Simulation summary

* scandium rhodium copper silicide ScRhCuSi₂ (space group I4̄m2), (100)-oriented surface, slab thickness = 7.7 Å: DFT (PBEsol) calculated E_gap 0.00 eV
* Sr₃SiO₅ (space group P4/ncc), Ga_Si center, 1 out of 4: TASK net μ_spin per cell 0.998 μ_B, max. atomic spin moment ms 0.197 μ_B
* rhodium nickel boride Rh₃NiB₂ (space group C2/m), (100)-oriented surface, slab thickness = 16.4 Å: r2SCAN meta-GGA average distance from each atom to its closest neighbor 2.088 angstrom, distance between the top and bottom atomic planes of the slab 15.10 angstrom, minimum distance between any two atoms 2.007 angstrom
* chalcopyrite AgInS₂, Ge_In center, 1 out of 8: PET-OMat-S (machine-learned potential) ΔE_sub 1.19 eV